SevenNet-l3i5 (machine-learned potential) predicts that CoPtCu5 (R3m) (+2.4% biaxial strain in the (0001) plane) has an average volume per atom of 12.9 Å3/atom. DD-RSH-CAM predicts that C4H12F4O2S2Pb2 (P-1) (at 4.5 GPa) has a computed band gap of 6.74 eV.